Simulation summary

Crystal; Space group; Case; Functional; Remark; Result
tetragonal HfV₂WN₂; P4mm, #99; (110) slab, 6.5 Å thick; MS1; -; electronic DOS in a window of about ±0.2 eV centered on the Fermi energy 0.604 states/eV per atom
hexagonal CaZnSn; P6₃mc, #186; (10-10) slab, 12.0 Å thick; DFT-r2SCAN; -; electronic DOS in a window of about ±0.2 eV centered on the Fermi energy 0.434 states/eV per atom
tetragonal Au₂AgZn; P4/mmm, #123; (110) slab, 6.3 Å thick; DFT-r2SCAN; doubtful; electronic DOS in a window of about ±0.2 eV centered on the Fermi energy 0.288 states/eV per atom
triclinic Sr₃Zn₃Ga; P-1, #2; (001) slab, 14.6 Å thick; DFT-HSE06; -; electronic DOS in a window of about ±0.2 eV centered on the Fermi energy 0.544 states/eV per atom
MnCoPtGa; -; slab model of the (110) surface, ca. 8 Å thick; DFT-r2SCAN; -; "electronic DOS in a window of about ±0.2 eV centered on the Fermi energy 0.364 states/eV per atom; spin polarization near the Fermi level 5.67 %; highest spin moment of any atom 4.057 μ_B"
SrMgAg₂Ga₂; -; slab model of the (10-10) surface, ca. 12 Å thick; vdW-DF3-opt1; doubtful; electronic DOS in a window of about ±0.2 eV centered on the Fermi energy 0.537 states/eV per atom
rhombohedral Ca₂Mg₄Zn; R-3m, #166; (0001) slab, 22.2 Å thick; HSEsol; -; electronic DOS in a window of about ±0.2 eV centered on the Fermi energy 0.481 states/eV per atom
HfAuIn; I4/mmm; (110) surface, 9.5 Å film; SOGGA; -; electronic DOS in a window of about ±0.2 eV centered on the Fermi energy 0.527 states/eV per atom
rock-salt zirconium nitride; -; -; r2SCAN+SOC; -; "electronic DOS in a window of about ±0.2 eV centered on the Fermi energy 0.324 states/eV per atom; average band velocity magnitude at EF 10.36 10⁵ m/s"
tetragonal RhSn₂; I4/mcm, #140; (101) slab, 6.4 Å thick; HISS; -; electronic DOS in a window of about ±0.2 eV centered on the Fermi energy 0.295 states/eV per atom
O3-LiMoO₂; -; -; DFT-PBEsol; -; "electronic DOS in a window of about ±0.2 eV centered on the Fermi energy 0.240 states/eV per atom; average band velocity magnitude at EF 6.606 10⁵ m/s"
monoclinic NiGeP₃; Cc, #9; (010) slab, 21.1 Å thick; r2SCAN+rVV10; -; electronic DOS in a window of about ±0.2 eV centered on the Fermi energy 0.280 states/eV per atom